Y3CuO6 in P-1, (110) surface, 8.6 Å film | DFT (r2SCAN) | E_vac − E_VBM 5.69 eV
CuHfNS in R-3m, As substituting for S, 1 in 8 | r²SCAN+rVV10 | ΔE_sub 1.93 eV
rhombohedral Zn8S5Se3 in R3m | hybrid DFT (HSE06) | calculated largest gap near EF 2.567 eV | calculated E_gap (HOMO-LUMO) 2.567 eV
CeTi2O6 in P-31m, (11-20) surface, 5.1 Å film | r²SCAN+rVV10 | surface energy per unit area 1.14 J/m²
cubic PbPo in Fm-3m, (001) facet, 13.1 Å film | PET-MAD-S 1.6 (machine-learned potential) | surface energy per unit area 0.15 J/m²
tetragonal Co8Ru4W2NbTa in I4mm | DFT (r2SCAN) | crystallographic density Dx 12.60 g/cm³ | average nearest-neighbor distance ⟨dNN⟩ 2.549 Å | lattice parameter a 5.224 Å | lattice constant c 14.66 Å | avg. distance from Ta to its 12 NNs 2.626 Å | avg. distance from Nb to its 12 NNs 2.625 Å
Zr6IrSb2 in P31m, neutral Sb-on-Zr antisite (14-fold site), 27-atom cell | DFT (PBEsol) | mean density of states in a window of roughly ±0.4 eV centred on EF 0.727 states/eV per atom
trigonal IrRu3 in P3m1, Pt incorporated on the Ir sublattice (PtIr) (site 2 of 3), 16.7% Pt | DFT (LDA) (remark: doubtful: differences from other cells or methods may come from unequal k-meshes, smearings or other settings) | mean density of states in a window of roughly ±0.4 eV centred on EF 0.887 states/eV per atom
rhombohedral GeAs2Te4 in R-3m, Au incorporated on the As sublattice (AuAs), 1 in 8 | rev-vdW-DF2 | lattice parameter a 4.118 Å | lattice constant c 38.93 Å | doped-site bond distance d_avg, averaged over the 6 nearest neighbours 2.913 Å | volume change per atom -2.051 %
tetragonal USbTe in P4/nmm, neutral vacant Te site (VTe), 24-atom cell | DFT (PBEsol) | average displacement of first-nearest-neighbor atoms away from the defect site 0.022 Å | largest displacement magnitude among host-lattice atoms 0.041 Å
tetragonal NiPtCoFe in I-4m2, (100) facet, 3.7 Å film | MS-B86bl | mean density of states in a window of roughly ±0.2 eV centred on EF 0.980 states/eV per atom | maximum site-projected spin moment 3.212 Bohr magnetons
hexagonal Sn2Rh3Y in P6mm, Sb incorporated on the Sn sublattice (SbSn), 1 in 12 | DFT (PBEsol) | mean density of states in a window of roughly ±0.4 eV centred on EF 0.325 states/eV per atom
orthorhombic GaZn3Hf2 in Fmmm, Al incorporated on the Zn sublattice (AlZn) (site 2 of 2), 1 in 18 | DFT (LDA) | mean density of states in a window of roughly ±0.4 eV centred on EF 0.424 states/eV per atom
monoclinic AlGaP2 in P21/m, (001) facet, 6.4 Å film | DFT (LDA) | E_vac − E_VBM 5.80 eV
rhombohedral RhNaSe2 in R-3m, (11-20) facet, 7.6 Å film | DFT (r2SCAN) | E_vac − E_VBM 4.48 eV
orthorhombic SnSeTe in Pnma, Sb incorporated on the Sn sublattice (SbSn), 1 in 8 | DFT (PBEsol) | mean density of states in a window of roughly ±0.4 eV centred on EF 0.351 states/eV per atom
cubic W2Ti in Fd-3m, neutral vacant W site (VW), 24-atom cell, Ti-rich | PET-OMat-S (machine-learned potential) | defect formation enthalpy ΔHf 2.78 eV
Co2NiGa in P4/mmm | DFT (PBEsol) | volume 11.0 Å3/atom
Nb3Rh in Pm-3n, Sn substituting for Rh, 1 in 8 | DFT (r2SCAN) | lattice parameter a 5.166 Å | doped-site bond distance d_avg, averaged over the 12 nearest neighbours 2.921 Å | volume change per atom 1.022 %
NiAu3 in P4/mmm, Cu substituting for Au (next to 12 Au), 1 in 24 | DFT (r2SCAN) | mean density of states in a window of roughly ±0.4 eV centred on EF 0.853 states/eV per atom
monoclinic HgPH3 in P21/m, freestanding sheet, 3 layers | rVV10 | cleaving energy 0.30 J/m²
BaSr5O6 in C2/m, (010) surface, 11.0 Å film | DFT (PBEsol) | surface energy per unit area 1.26 J/m²
monoclinic NaAsS2 in C2/c, (001) facet, 11.0 Å film | rev-vdW-DF2 | E_vac − E_VBM 5.29 eV
cubic SnAlNb6 in Pm-3 | hybrid DFT (HSE06) | calculated band gap 0.00 eV